DFT results

LAK on r2SCAN geometries gives a Ga atom (bonded to 4 O at 1.80 to 1.90 Å) (the higher in coupling of 2 such) in InGaZnO₄ quenched into the amorphous state at 3 K ps⁻¹ (non-defective cell, melt-quench realization 1) (remark: such values missed their lab check; a learned potential made the glass) a C_Q (e²qQ/h) of ⁷¹Ga of 19.6 MHz.